DFT results

a-SiO<sub>2</sub> (4.1 OH/nm²), band of the antisymmetric C-H stretch of CH3 bonded to O (6 modes per cell) at the reacting site after the step O-H* + Si(nPr)(OMe)3 → O-Si(OMe)3* + C3H8, simulation cell of 1.5 nm² by r2SCAN+rVV10 (remark: not checked against measurements; one small patch, and a learned potential made the glass; the product may have lower forms) → IR intensity per cell with the field normal to the surface 31 km/mol